Simulation summary

compound & system & theory & remark & ⁶⁷Zn NMR quadrupolar coupling parameter C_Q [MHz] & η_Q \\
\hline
amorphous InGaZnO4 (cooled at 3 K/ps) & Zn atom (bonded to 4 O; 3.57 Å from the defect) at an O vacancy (charge 0; the missing O was bonded to 2 In and 1 Zn; nearest metals Zn at 1.6 Å, In at 1.9 Å, In at 1.9 Å, Ga at 3.3 Å and Zn at 3.6 Å) & r²SCAN & such values missed their lab check; a learned potential made the glass & -23.4 & 0.56 \\